Simulation summary

According to CCSD(T)//ωB97X-D3(BJ), the gas-phase dissociation InMe(OSiH3) → InMe + SiH3O (remark: not checked against measurements) has a bond dissociation energy D_0 of 2.79 eV.
According to r²SCAN+rVV10, trichloro(cyclopentadienyl)hafnium adsorbed on a full inhibitor layer of acetic acid (bound by AcOH + OH* → C2H3O2* + H2O; 3.4 per nm²), less one molecule per cell, on amorphous SiO₂ with 4.1 OH per 100 Å² of surface (A = 1.45 nm² per cell) (remark: one patch of a glass that a learned potential made; the slab has a lower form) has a shortest distance from the molecule's Cl to the surface's H of 2.30 Å, a d(Hf_mol···O_inh), shortest of 2.23 Å, a height of the precursor Hf atom above the topmost heavy atom of the undisturbed layer of 0.6 Å and an adsorbate net charge from Bader analysis of -0.02 e.
According to r²SCAN-D4//ωB97X-D3(BJ), the gas-phase dissociative electron attachment e⁻ + InCl2Br → InClBr⁻ + Cl (remark: not checked against measurements) has a 0 K thermochemical threshold energy of 0.39 eV.
At the HSE06 level, wurtzite-structure Al₀.₇₅Sc₀.₂₅N with 8.33% of its cation sites occupied by B (stress-free, Al₃₂Sc₁₂B₄N₄₈ SQS supercell, one configuration, monodomain) (remark: not checked against measurements) shows a stiffness coefficient C11 of 305 GPa, a stiffness coefficient C12 of 139 GPa, a stiffness coefficient C13 of 123 GPa, a stiffness coefficient C33 of 244 GPa and a stiffness coefficient C44 of 103 GPa.
According to r2SCAN, Mn substituting for Ru at the metastable form of the coincidence interface of RuAl(110) with O-terminated α-quartz SiO2(0001) (substituting on the most open Ru site, one solute atom per 1.26 nm², matched at 10:6 surface cells, rotated by 0°, SiO₂ strained by 1.1% and -1%) (remark: not checked against measurements; an idealized interface, with no sites tried inside the SiO2; the partner has distorted; the clean interface may be only metastable; the host has moments that may be an artifact; the interface was relaxed in a higher electronic state) has a segregation energy from substitutional solution in the RuAl bulk (negative when the solute is bound) of -1.78 eV.
According to r²SCAN+rVV10, MgCp2 adsorbed on hydroxylated wurtzite ZnO(10-10), with 3.0 terminal OH, 3.0 bridging OH and 3.0 H2O per nm² (coverage 0.75 per nm², intact) (remark: not checked against measurements; partly dissociated, with a bond stretched by over 18%; the gap nearly closes, so it's sensitive to the cell and method; a bond of the surface opens) has a ΔE_ads (negative means binding) of -1.33 eV.
At the LAK on r²SCAN geometries level, a Zn atom (bonded to 4 O; 2.54 Å from the defect) at interstitial H (charge -1; as a hydroxyl; nearest metals Ga at 2.4 Å, Ga at 2.5 Å, Zn at 2.5 Å, Ga at 2.6 Å and In at 2.7 Å) in amorphous InGaZnO₄ quenched at 3 K/ps (remark: such values missed their lab check; a learned potential made the glass; metals trap two of the electrons, and in HSE06 such forms are almost never as stable as charge +1; includes a lasting rearrangement of the glass) shows a nuclear quadrupole coupling constant C_Q of ⁶⁷Zn of 15.1 MHz.
According to PBEsol, wurtzite ZnO with Li on 8.33% of the cation sites and Sc on 8.33% of the cation sites (stress-free, one quasi-random Zn40Li4Sc4O48 cell) (remark: not checked against measurements) has a kt2 (electromechanical coupling) of 8.1 %.
At the ωB97M-V/SMD//B3LYP-D4 with 12 explicit outer waters plus a DLPNO-CCSD(T) correction found without them level, the aqueous equilibrium [MoO3(OH)]⁻ + C6H6O2 ⇌ [MoO2(C6H4O2)(OH)(H2O)]⁻ (ligand, in any protonation state: catecholate) (remark: not checked against measurements, and ωB97M-V/SMD's mean absolute error on binding constants is 1.8 log units) shows a base-10 logarithm of the equilibrium constant at 25 °C of 0.9.
According to LDA, a bilayer of GaSe-type In2SSe (S-In-In-Se from the bottom) on InSe sliding from AbbA BccB to AbbA CaaC stacking (stacking listed bottom to top, anions in uppercase, layers strained to a common in-plane lattice constant) (remark: not checked against measurements; the LDA lacks long-range dispersion) has an interlayer binding energy (in AbbA BccB stacking) of 10.10 meV/Å².
At the rev-vdW-DF2//r²SCAN+rVV10 level, a full inhibitor layer of aniline (bound by aniline + OH* → C6H6N* + H2O) on hydroxylated m-ZrO₂(1̄11), bridging OH coverage 4.5 nm⁻² (surface cell area 1.33 nm², 2.3 molecules nm⁻²) (remark: r2SCAN+rVV10 missed its lab check on layers' densities and losses) shows a mean reaction energy per molecule of 0.07 eV and a re-adsorption reaction energy of the least strongly bound molecule of 0.05 eV.
According to r²SCAN + T-matrix and Boltzmann transport, a Pd_{Si} center in zinc-blende carborundum (+2 charge state, 1 × 10²⁰ defects per cm³, excluding phonon scattering by free carriers) (remark: this method missed its lab check on dopants that give free carriers; the defect's scattering is probably a little low; may not be converged in the phonon mesh) has a phonon thermal conductivity at 200 K of 273 W/(m·K), a phonon thermal conductivity at 400 K of 167 W/(m·K) and a phonon thermal conductivity at 600 K of 121 W/(m·K).
At the PBEsol level, ZnO (wurtzite), Al content 12.5% of cation sites, compensating cation vacancies 6.25% of cation sites (unstressed, disorder represented by a single Zn₃₉Al₆O₄₈ quasirandom cell) (remark: not checked against measurements) shows a unit-cell dimension a of 3.211 Å and a unit-cell edge c of 5.159 Å.
According to PBEsol (partly with r²SCAN force constants) + T-matrix and Boltzmann transport, a Li_{Al} center in alpha-aluminum(III) oxide (defects of charge -2 at 1×10²⁰ cm⁻³, no scattering by free electrons or holes, mean over crystal directions) (remark: the same calculation in r2SCAN missed its lab check on dopants that give free carriers; the defect's scattering is probably a little low) has a κ_lat at 300 K with the defect modeled as a pure force-constant perturbation of 30.6 W/(m·K).
At the r²SCAN-D4//ωB97X-D3(BJ) level, the gas-phase dissociative ionization e⁻ + ZnEt(OSiMe3) → ZnEt + OSiMe3⁺ (rearranged) + 2 e⁻ (remark: not checked against measurements) shows a 0 K thermochemical threshold energy of 10.51 eV.
At the PBEsol ΔSCF on r²SCAN+rVV10 geometries level, an N atom (bonded to 3 C, and to Hf of the surface) of intact adsorbed NEt3 on a-HfO₂ functionalized with OH at 6.7 groups/nm² (at a coverage of 0.84/nm²) (remark: not checked against measurements; one small patch, and a learned potential made the glass) shows a core-level N 1s binding-energy shift (relative to N bonded to 3 C in gaseous NEt3) of -0.36 eV.
According to RPBE//rev-vdW-DF2, the (201) surface of RhSi (space group Pnma) (outer planes as cut: Si/Rh/RhSi/RhSi at depths of 0.0/0.3/0.6/1.6 Å, axes: 5.6 × 3.1 × 6.4 Å) (remark: not checked against measurements) has a γ_surf of 2.08 J/m².
At the scalar-relativistic Hartree-Fock level, the isolated neutral Ba–W diatomic system (lowest electronic state found, unrestricted calculation) (remark: unlike r2SCAN's) shows a net unpaired electron count at an internuclear distance of 1.8 Å of 4, a net unpaired electron count at an internuclear distance of 2 Å of 4, a net unpaired electron count at an internuclear distance of 2.4 Å of 6 and a net unpaired electron count at an internuclear distance of 2.6 Å of 6.
At the rev-vdW-DF2 level, the surface reaction CH₃NH_ads → CH₂NH_ads + H_ads on single-crystal Mo(110) shows a length of the breaking C-H bond in the transition state of 1.57 Å, a magnitude of the TS imaginary frequency with the slab atoms held fixed of 902 cm^-1, a q_ads(TS), net Bader charge of -0.62 e and a ZPE correction to Ea,fwd of -0.15 eV.
According to ωB97X-D3(BJ), gaseous MoF4⁺ (doublet, cation of: molybdenum tetrafluoride) has a Hirshfeld charge of the molybdenum atom of 1.36 e, a q_Hirshfeld per F atom of -0.09 e, a Hirshfeld spin on Mo of 0.78 and a Hirshfeld atomic spin population of each F of 0.05.
At the HSE06 (partly with r²SCAN force constants) + T-matrix and Boltzmann transport level, a Hf_{Ga} center in β-gallium sesquioxide (space group C2/m, No. 12) (octahedral Ga site, +1 charge state, free-carrier scattering neglected, defect concentration 1×10²⁰ cm⁻³) (remark: the same calculation in r2SCAN missed its lab check on dopants that give free carriers) shows a mean phonon-defect scattering rate τ⁻¹ at 1.5 THz from the mass perturbation VM alone of 1.5 ns⁻¹, a mean phonon-defect scattering rate τ⁻¹ at 2 THz from the mass perturbation VM alone of 8.6 ns⁻¹, a mean phonon-defect scattering rate τ⁻¹ at 3 THz from the mass perturbation VM alone of 83 ns⁻¹, a mean phonon-defect scattering rate τ⁻¹ at 4 THz from the mass perturbation VM alone of 54 ns⁻¹ and a mean phonon-defect scattering rate τ⁻¹ at 6 THz from the mass perturbation VM alone of 26 ns⁻¹.
At the ωB97M-V/SMD//B3LYP-D4 level, the aqueous Ge(SiH₃)₂(OH)-SiH₃ + HF₂⁻ reaction (Ge–Si cleavage, SiGe cluster model) (direct reaction in 1 M etchant without forming an adduct, 3 extra explicit solvent waters) (remark: this method missed its lab check; a structure keeps a stray imaginary mode; ωB97M-V's barriers for Ge and SiGe are far above those from measured etch rates) shows a gas-phase electronic energy component of the Gibbs free energy of activation at 25 °C of 62.8 kJ/mol, an implicit solvation term in ΔG‡ (25 °C) of 25.7 kJ/mol, a contribution of the zero-point energy change to the free energy of activation at 25 °C of 3.4 kJ/mol, a thermal enthalpy contribution to the Gibbs free energy of activation at 25 °C of -0.4 kJ/mol and an entropy term (-TΔS) of the free energy barrier at 25 °C of 55.9 kJ/mol.
According to B2GP-PLYP-D3(BJ)//ωB97X-D3(BJ), the gas-phase dissociative electron attachment e⁻ + ZnMe(hfac) → Zn(hfac) + CH3⁻ (hfac: hexafluoroacetylacetonato) (remark: not checked against measurements) has a 0 K thermochemical threshold energy of 3.14 eV.
According to r²SCAN-D4//ωB97X-D3(BJ), gaseous InMe2Br (name: bromodimethylindium) (remark: not checked against measurements) has an ionization energy without geometry relaxation of 9.03 eV, an adiabatic ionisation energy of 8.59 eV, an adiabatic electron affinity (AEA) of 0.98 eV and a negative-ion vertical detachment energy of 1.81 eV.
At the scalar-relativistic r²SCAN level, an isolated pair of neutral Na and Si atoms (lowest electronic state found, positive if the Si end is positive) shows a dipole moment function μ(R) at R = 0.35 Å of 1.11 D, a dipole moment function μ(R) at R = 0.4 Å of 1.03 D, a dipole moment function μ(R) at R = 0.45 Å of 0.78 D, a dipole moment function μ(R) at R = 0.5 Å of 0.63 D, a dipole moment function μ(R) at R = 0.6 Å of -1.71 D and a dipole moment function μ(R) at R = 0.7 Å of -3.12 D.
At the ωB97X-V level, a reaction intermediate of MoOF₄ + AlH₃ → MoH(O)F₃ + AlH₂F (ligand exchange, gas phase) (singlet state, after bond formation but before bond cleavage) shows a length of the extra molybdenum-aluminum bond connecting the two reaction partners of 3.04 Å, a Mo-Al Mayer bond order (extra bond between the reactants) of 0.18 and a sum of Hirshfeld charges on the atoms of the first reactant of -0.06 e.
At the HSE06 on r²SCAN geometries level, an O atom (bonded to 2 Ga and 2 Zn; 3.12 Å from the defect) at an O vacancy (charge 0; the missing O was bonded to 4 Zn; nearest metals Zn at 1.6 Å, Zn at 1.7 Å, Zn at 1.7 Å, Zn at 1.9 Å and Zn at 3.7 Å) in a-Ga-Zn-O (cation ratio Ga:Zn = 1:5) (remark: such values missed their lab check; a learned potential made the glass) shows a C_Q (e²qQ/h) of ¹⁷O of 2.41 MHz.
According to rev-vdW-DF2, CH4 adsorbed on Al-terminated θ-CuAl2(001) has a change in zero-point energy upon adsorption of 0.02 eV, a Bader net charge Q_ads of -0.03 e, a ΔWF on adsorption, 1.46 nm² per adsorbate of -0.03 eV and a largest harmonic frequency of the adsorbed species of 3055 cm^-1.
According to a collision-limit estimate on ωB97M-V//PBE0-D3(BJ), the gas-phase reaction GeCl2(py) → GeCl2 + pyridine (py: pyridine) (remark: not checked against measurements) has an upper-bound log10 k(p→∞) at 200 °C, with k in s⁻¹ of 7.9, an upper-bound log10 k(p→∞) at 300 °C, with k in s⁻¹ of 9.7 and an upper-bound log10 k(p→∞) at 400 °C, with k in s⁻¹ of 10.9.
According to ωB97X-D3(BJ), gaseous Pd(CO)4⁺ (doublet, cation of: tetracarbonylpalladium) has a Pd(center)–C(ligand) distance of 2.129 Å, a smallest C–Pd–C valence angle of 94 deg and a widest C–Pd–C angle of 150 deg.
According to ωB97M-V//ωB97X-D3(BJ), the initial complex formed between InF₃ and HI in the gas phase before protolytic cleavage to InF₂I and HF (S = 0) (remark: not checked against measurements) has a H − H(separated reactants) at 298 K of -48.0 kJ/mol.
At the r2SCAN level, wurtzite AlN with Sc on 4.17% of the cation sites (stress-free, one quasi-random Al46Sc2N48 cell, single domain) shows a 33 component of the piezoelectric strain tensor d of 5.8 pm/V, a 31 component of the piezoelectric strain tensor d of -2.3 pm/V, a 15 component of the piezoelectric strain tensor d of -2.5 pm/V and a d33,f of a substrate-clamped film along the c axis of 4.34 pm/V.